DFT results

* Pb4SSeTe2 [R-3m], As substituting for Se, 1 in 4: optB88-vdW (remark: doubtful: it includes the strain energy of another functional's geometry) energy of substitution 1.6 eV
* GaAuHf$_{4}$N$_{2}$ [P$\bar{6}$m2], substitutional Fe impurity at the Ga site, on 1 of 4 sublattice sites: GGA-PBEsol (remark: doubtful) energy of substitution 2.1 eV
* TiTa$_{2}$Si$_{2}$C$_{5}$ [P3m1], substitutional Ge impurity at the C site (next to 4 Si), on 1 of 15 sublattice sites: rev-vdW-DF2 (remark: doubtful: it includes the strain energy of another functional's geometry) energy of substitution 1.3 eV
* AlZn$_{2}$Pt [P6$_{3}$/mmc], substitutional Si impurity at the Al site, on 1 of 8 sublattice sites: PET-MAD-S 1.6 (machine-learned potential) energy of substitution 0.7 eV
* Ni$_{3}$Mg$_{2}$As [P6$_{3}$/mmc], substitutional In impurity at the Mg site, on 1 of 12 sublattice sites: r2SCAN+SOC (remark: doubtful: it includes the strain energy of another functional's geometry) energy of substitution 0.4 eV
* SnHgBaS$_{4}$ [Ama2], substitutional Cs impurity at the Ba site, on 1 of 4 sublattice sites: GGA-PBEsol energy of substitution 3.6 eV
* PtLaGe$_{2}$ [P2$_{1}$/m], substitutional Al impurity at the Ge site (3-fold site), on 1 of 16 sublattice sites: GGA-PBEsol energy of substitution 0.3 eV
* Hf6PtSn [Pm-3], Ir substituting for Pt, 1 in 4: GGA-PBEsol energy of substitution 0.6 eV
* Sn$_{2}$In$_{6}$AgAu$_{7}$ [Pmm2], substitutional Zn impurity at the Sn site (next to 2 Ag and 5 Au), on 1 of 4 sublattice sites: r²SCAN energy of substitution -0.1 eV
* TaAu5 [Amm2], Hf substituting for Ta, 1 in 6: GGA-PBEsol energy of substitution -1.3 eV
* cubic pyrochlore calcium pyroniobate, substitutional Rh impurity at the Nb site, on 1 of 8 sublattice sites: SevenNet-l3i5 (machine-learned potential) energy of substitution 7.5 eV
* CuSbTe [P2$_{1}$3], substitutional S impurity at the Te site, on 1 of 8 sublattice sites: PET-OMAD-S (machine-learned potential) energy of substitution -0.2 eV
* chalcopyrite copper indium ditelluride, substitutional Zn impurity at the Cu site, on 1 of 8 sublattice sites: PET-MAD-S 1.6+D3(BJ) (machine-learned potential) energy of substitution -0.4 eV
* HfZrS3Te [P2/m], Sc substituting for Hf (4-fold site), 1 in 4: N12 (remark: doubtful: it includes the strain energy of another functional's geometry) energy of substitution 0.0 eV
* SnAg$_{6}$Sb [P4/mmm], substitutional Pb impurity at the Sn site, on 1 of 4 sublattice sites: rMS-RPBEl (remark: doubtful: it includes the strain energy of another functional's geometry) energy of substitution 0.5 eV
* GeSi$_{2}$C$_{2}$Sn [P6$_{3}$mc], substitutional Sb impurity at the Sn site, on 1 of 8 sublattice sites: GGA-PBEsol energy of substitution 1.7 eV
* Ti$_{3}$La$_{4}$O$_{12}$ [R$\bar{3}$], substitutional S impurity at the O site (4-fold site), on 1 of 24 sublattice sites: HSE06 energy of substitution 3.4 eV
* pyrite-type PdN2 [Pa-3], Ca substituting for Pd, 1 in 8: r²SCAN (remark: doubtful) energy of substitution -3.0 eV
* CdSb$_{2}$ [I4$_{1}$22], substitutional Si impurity at the Sb site, on 1 of 16 sublattice sites: GAM (remark: doubtful: it includes the strain energy of another functional's geometry) energy of substitution 1.4 eV
* CaGa4 [I4/mmm], La substituting for Ca, 1 in 9: BLYP (remark: doubtful: it includes the strain energy of another functional's geometry) energy of substitution -0.4 eV
* Ca$_{3}$SiO [Imma], substitutional Bi impurity at the Si site, on 1 of 8 sublattice sites: GGA-PBEsol (remark: doubtful) energy of substitution -0.8 eV
* Sn$_{4}$S$_{4}$Se$_{3}$Te [Cm], substitutional Ga impurity at the Sn site (site 3 of 3), on 1 of 8 sublattice sites: PET-OMat-S+D3(BJ) (machine-learned potential) energy of substitution 0.3 eV
* stannite copper zinc tin selenide, substitutional Na impurity at the Sn site, on 1 of 4 sublattice sites: r²SCAN energy of substitution 0.6 eV
* CoHfSi [Pnma], substitutional Nb impurity at the Hf site, on 1 of 8 sublattice sites: GGA-PBEsol energy of substitution 0.3 eV
* InPt$_{4}$ [C2/c], substitutional Zn impurity at the In site, on 1 of 6 sublattice sites: PET-OMAD-S (machine-learned potential) energy of substitution 0.3 eV
* chalcopyrite AgGaS2 [I-42d], Ru substituting for Ga, 1 in 10: HSE06 energy of substitution 2.8 eV
* NiAs-type aluminium arsenide, substitutional Na impurity at the Al site, on 1 of 18 sublattice sites: MACE-MPA-0 (machine-learned potential) energy of substitution 0.7 eV
* BaGa$_{2}$O$_{4}$ (barium gallate) [Cc], substitutional Sn impurity at the Ga site (site 1 of 2), on 1 of 8 sublattice sites: optB88-vdW (remark: doubtful: it includes the strain energy of another functional's geometry) energy of substitution 2.0 eV
* SrHf2N3 [C2/m], Cl substituting for N (4-fold site), 1 in 15: r²SCAN (remark: doubtful) energy of substitution 3.1 eV
* Nb4Cu3 [Cmmm], Mo substituting for Nb (15-fold site), 1 in 16: optPBE-vdW (remark: doubtful: it includes the strain energy of another functional's geometry) energy of substitution 0.4 eV
* β-ZnP2 [P21/c], Pd substituting for P (site 1 of 4), 1 in 32: r²SCAN energy of substitution 1.6 eV
* VNbTa$_{2}$N$_{4}$ [Pmm2], substitutional O impurity at the N site (next to 1 Nb, 3 Ta and 2 V), on 1 of 16 sublattice sites: HSE06 energy of substitution -0.9 eV